Simulation summary

When Zn segregant at the Ti-terminated Rh(111)/TiN(111) coincidence interface (areal solute density 1/1.00 nm⁻², commensurate 16:13 surface cells, θ = 13.9°, ε(TiN) = -0.4%, -0.4%) is calculated with r2SCAN (remark: this method missed its lab check; an idealized interface, with no sites tried inside the TiN; the conductor would break within itself first), the Rice-Wang change in the work of separation per solute atom (negative if embrittling) (solute on the Rh fracture surface) is -0.45 eV and the change in the work of separation per area (solute on the Rh fracture surface) is -0.07 J/m².
When an N atom (bonded to H and 2 C, and to Zn of the surface; donating an H bond to O) of intact adsorbed HNMe2 on clean amorphous InGaZnO4 (surface coverage 0.86 nm⁻²) is calculated with r2SCAN+rVV10 (remark: one small patch, and a learned potential made the glass), the bond length N-H is 1.03 Å, the shortest bond length N-C is 1.47 Å, the longest bond length N-C is 1.48 Å, the bond length N-Zn (to the surface) is 2.04 Å, the hydrogen-bond length from H to its acceptor (donated to O) is 2.04 Å and the height above the adsorbate-free surface's top heavy atom is 0.4 Å.
When an ordered monolayer of the amine C4H11N (R-NH2 → RNH2*, R = butyl) on bare (111)-oriented Cu2O surface (grafting density 3.23 molecules/nm², 1 per simulation cell) is calculated with BEEF-vdW on rev-vdW-DF2 geometries (remark: this kind of calculation missed its lab check; such changes were mostly too negative; a non-stoichiometric surface may be more stable; includes a rearrangement of the surface), the change in work function on coating (the step in the vacuum level, with no band bending) is -2.42 eV.
We ran binary-encounter-Bethe (BEB) theory on Hartree-Fock orbitals with an ωB97M-V threshold on gaseous PhOMe (name: anisole) (remark: not checked against measurements) and found that its total electron-impact ionization cross section at 70 eV is 16.4 Å², its total electron-impact ionization cross section at 100 eV is 16.1 Å², its total electron-impact ionization cross section at 200 eV is 13.0 Å², its total electron-impact ionization cross section at 500 eV is 7.70 Å² and its total electron-impact ionization cross section at 1000 eV is 4.69 Å².